DFT results

formula  space group  theory  result
Eu₇H₁₂Br₂  P-6, hexagonal  r2SCAN meta-GGA  in-plane electron effective mass m*_ab 4.3 m₀; electron effective mass along the c axis 1.0 m₀
Ca₂SmTaO₆  Pc, monoclinic  r2SCAN meta-GGA  m_e* along b 2.9 m₀; effective mass m_n* for electrons 21° away from [101] 3.1 m₀; effective mass m_n* for electrons 15° away from [10−1] 3.4 m₀
Ba₂Sr₃Nb₁₀O₃₀  P1, triclinic  r2SCAN meta-GGA  electron effective mass m_e* along the a direction 0.51 m₀; m_e* along [011] 2.8 m₀
CaNi₂TeO₆  R3, rhombohedral  r2SCAN+U  in-plane electron effective mass m*_ab 0.47 m₀; electron effective mass along the c axis 0.50 m₀
RbZn4P3  P4/mmm  r2SCAN meta-GGA  in-plane electron effective mass m*_ab 0.17 m₀; electron effective mass along the c axis 37 m₀
Cu₂ScO₄  C2/c, monoclinic  r2SCAN meta-GGA  conduction-band effective mass at 15° from the c axis 0.88 m₀; m_e* along b 1.8 m₀; m_e* at 15° from the (100) plane normal 7.6 m₀
Rb2H4TeO6  C2/c  r2SCAN+rVV10  electron effective mass at 8° from c* 0.50 m₀; electron m* at 8° relative to the a axis 0.58 m₀; m_e* along b 0.61 m₀
Zn₂NiF₆  C2/m, monoclinic  r2SCAN+U  m_e* along b 8.0 m₀